{"formula": "TaHf2S4Se2", "sg": "P3m1, #156", "case": "neutral sulfur vacancy defect (site 2 of 4), 36-atom host supercell", "xc": "optB88-vdW", "remark": "doubtful: the average over energy may be far from the value at the Fermi level itself, and can even change the other way", "near-Fermi-level density of states (DOS, window half-width ≈ 0.4 eV) [states/eV per atom]": 0.223}
{"formula": "Ir3Hf2Sc2", "sg": "R-3m, #166", "case": "iridium-site palladium (11-fold site), 1 of 21 replaced", "xc": "r2SCAN+D3(BJ)-ATM+SOC", "near-Fermi-level density of states (DOS, window half-width ≈ 0.4 eV) [states/eV per atom]": 0.333}
{"formula": "Ta5AlSi2", "sg": "I4/mcm", "xc": "AM05", "near-Fermi-level density of states (DOS, window half-width ≈ 0.4 eV) [states/eV per atom]": 0.294}
{"formula": "Sn2Pd3Mg2", "sg": "R3m, #160", "case": "palladium-site lithium (site 2 of 3), 1 of 12 replaced", "xc": "HSE12s", "near-Fermi-level density of states (DOS, window half-width ≈ 0.4 eV) [states/eV per atom]": 0.324}
{"formula": "CoZrSi", "sg": "Pnma, #62", "case": "silicon-site germanium, with 12.5% germanium", "xc": "r2SCAN meta-GGA", "near-Fermi-level density of states (DOS, window half-width ≈ 0.4 eV) [states/eV per atom]": 0.656}
{"formula": "Mo2TaTi", "sg": "P4/mmm, #123", "case": "neutral molybdenum on the tantalum site, 32-atom host supercell", "xc": "HSE06 hybrid DFT", "near-Fermi-level density of states (DOS, window half-width ≈ 0.4 eV) [states/eV per atom]": 1.019}
{"formula": "Ni2PuSi2", "sg": "I4/mmm, #139", "xc": "r2SCAN meta-GGA", "near-Fermi-level density of states (DOS, window half-width ≈ 0.4 eV) [states/eV per atom]": 1.026, "near-E_F spin polarization [%]": 0.04, "highest spin moment of any atom [Bohr magnetons]": 4.778}
{"formula": "C15 LuRh2", "sg": "Fd-3m", "case": "neutral Lu-on-Rh antisite, 24-atom cell", "xc": "HSE06 hybrid DFT", "near-Fermi-level density of states (DOS, window half-width ≈ 0.4 eV) [states/eV per atom]": 0.595}
{"formula": "Ta3Mo5", "sg": "Im-3m", "xc": "HISS", "near-Fermi-level density of states (DOS, window half-width ≈ 0.4 eV) [states/eV per atom]": 0.464}
{"formula": "Zn4ScCa", "sg": "F-43m, #216", "case": "scandium-site zirconium, 1 of 4 replaced", "xc": "r2SCAN meta-GGA", "near-Fermi-level density of states (DOS, window half-width ≈ 0.4 eV) [states/eV per atom]": 0.509}
{"formula": "Sn2Te3", "sg": "R-3m, #166", "case": "neutral tellurium vacancy defect (3-fold site), 35-atom host supercell", "xc": "DFT-LDA", "near-Fermi-level density of states (DOS, window half-width ≈ 0.4 eV) [states/eV per atom]": 0.509}
{"formula": "Al3Ti2Hf2", "sg": "Cmmm, #65", "case": "neutral aluminum vacancy defect, 28-atom host supercell", "xc": "mBEEF", "near-Fermi-level density of states (DOS, window half-width ≈ 0.4 eV) [states/eV per atom]": 0.645}
{"formula": "Fe3Mn2", "sg": "C2/m, #12", "xc": "r2SCAN meta-GGA", "remark": "doubtful: the cells may be in different spin or electronic states, so their differences needn't come from the stated change", "near-Fermi-level density of states (DOS, window half-width ≈ 0.4 eV) [states/eV per atom]": 1.155, "near-E_F spin polarization [%]": -9.94}
{"formula": "PdPt2Fe8Mn", "sg": "Pm, #6", "xc": "HSE06 hybrid DFT", "remark": "not the ground state", "near-Fermi-level density of states (DOS, window half-width ≈ 0.4 eV) [states/eV per atom]": 0.336, "near-E_F spin polarization [%]": -52.01, "highest spin moment of any atom [Bohr magnetons]": 4.003}
{"formula": "Ga3CuIr4", "sg": "Fmmm, #69", "xc": "HSE06 hybrid DFT", "near-Fermi-level density of states (DOS, window half-width ≈ 0.4 eV) [states/eV per atom]": 0.219}
{"formula": "Cr2W2CN3", "sg": "P-6m2, #187", "case": "neutral carbon vacancy defect, 32-atom host supercell", "xc": "LAK", "near-Fermi-level density of states (DOS, window half-width ≈ 0.4 eV) [states/eV per atom]": 0.497}
{"formula": "SnCd2SiAs4", "sg": "I-42m, #121", "case": "neutral copper in an interstitial position, 32-atom host supercell", "xc": "HSE12s", "near-Fermi-level density of states (DOS, window half-width ≈ 0.4 eV) [states/eV per atom]": 0.121}
{"formula": "La3Pt2In3", "sg": "P-62m", "xc": "WC", "near-Fermi-level density of states (DOS, window half-width ≈ 0.4 eV) [states/eV per atom]": 0.641}
{"formula": "In6Ag3Sr2", "sg": "P-62m, #189", "xc": "SOGGA", "near-Fermi-level density of states (DOS, window half-width ≈ 0.4 eV) [states/eV per atom]": 0.412}
{"formula": "Ga2PtY3Mg3", "sg": "P31m, #157", "case": "neutral yttrium vacancy defect, 27-atom host supercell", "xc": "optPBE-vdW", "near-Fermi-level density of states (DOS, window half-width ≈ 0.4 eV) [states/eV per atom]": 0.779}
{"formula": "PtPdCo4Ni2", "sg": "Pm, #6", "xc": "HSE06 hybrid DFT", "near-Fermi-level density of states (DOS, window half-width ≈ 0.4 eV) [states/eV per atom]": 0.269, "near-E_F spin polarization [%]": 2.15, "highest spin moment of any atom [Bohr magnetons]": 2.284}
{"formula": "Al5Cu4Ru", "sg": "Cm, #8", "xc": "HSE06 hybrid DFT", "near-Fermi-level density of states (DOS, window half-width ≈ 0.4 eV) [states/eV per atom]": 0.263}
{"formula": "Al12CoMn", "sg": "Amm2, #38", "case": "neutral aluminum vacancy defect (next to 10 Al and 1 Co), 28-atom host supercell", "xc": "DFT (PBEsol)", "near-Fermi-level density of states (DOS, window half-width ≈ 0.4 eV) [states/eV per atom]": 0.325}
{"formula": "WPO5", "sg": "C2/c, #15", "xc": "r2SCAN-L", "near-Fermi-level density of states (DOS, window half-width ≈ 0.4 eV) [states/eV per atom]": 0.417}
{"formula": "L12 Cu3Au", "sg": "Pm-3m, #221", "xc": "OFR2", "near-Fermi-level density of states (DOS, window half-width ≈ 0.4 eV) [states/eV per atom]": 0.296}
{"formula": "La2Sc4Ge3O2", "sg": "I4/mmm", "case": "Se substituting for O, 1 in 6", "xc": "r2SCAN meta-GGA", "near-Fermi-level density of states (DOS, window half-width ≈ 0.4 eV) [states/eV per atom]": 0.586}
{"formula": "Ga2MgCa5", "sg": "Fmmm, #69", "case": "neutral gallium vacancy defect, 32-atom host supercell", "xc": "DFT-LDA", "near-Fermi-level density of states (DOS, window half-width ≈ 0.4 eV) [states/eV per atom]": 0.941}
{"formula": "ZnPt4Ca2Si3", "sg": "P-4m2, #115", "case": "neutral platinum vacancy defect (site 2 of 3), 40-atom host supercell", "xc": "SOGGA", "near-Fermi-level density of states (DOS, window half-width ≈ 0.4 eV) [states/eV per atom]": 0.488}
{"formula": "Cu2NiCo3", "sg": "Pm, #6", "xc": "HSE06 hybrid DFT", "near-Fermi-level density of states (DOS, window half-width ≈ 0.4 eV) [states/eV per atom]": 0.299, "near-E_F spin polarization [%]": -24.16, "highest spin moment of any atom [Bohr magnetons]": 2.317}
{"formula": "Bi2Te3-type In2Te3", "sg": "R-3m, #166", "case": "tellurium-site iodine (6-fold site), 1 of 21 replaced", "xc": "r2SCAN meta-GGA", "remark": "doubtful: the result may owe much to the strain of another method's geometry", "near-Fermi-level density of states (DOS, window half-width ≈ 0.4 eV) [states/eV per atom]": 0.163}
{"formula": "Sn3AlZn4Sr2", "sg": "C222, #21", "case": "zinc-site gallium (site 2 of 3), 1 of 12 replaced", "xc": "r2SCAN meta-GGA", "near-Fermi-level density of states (DOS, window half-width ≈ 0.4 eV) [states/eV per atom]": 0.224}
{"formula": "Ti2LaBaO5", "sg": "P4/mmm, #123", "case": "barium-site potassium, 1 of 4 replaced", "xc": "HSE06 hybrid DFT", "near-Fermi-level density of states (DOS, window half-width ≈ 0.4 eV) [states/eV per atom]": 0.263}